compound & space group & system & theory & remark & result \\
\hline
Sc4AgAl3 & Pmmm & neutral Al-on-Sc antisite (next to 8 Al), 32-atom cell & DFT (PBEsol) & - & mean density of states in a window of roughly ±0.4 eV centred on EF 0.669 states/eV per atom \\
AgTlO₂ & No. 166 & - & HSE06 hybrid DFT & - & incompressibility 107 GPa \\
PtCu2 & P-3m1 & - & DFT (PBEsol) & - & heat of formation -0.08 eV per atom \\
CdHg₃Se₄ & No. 31 & I_Se (site 1 of 3), 1 out of 16 & rSCAN & doubtful: it includes the strain energy of another functional's geometry & ΔE_sub 0.25 eV \\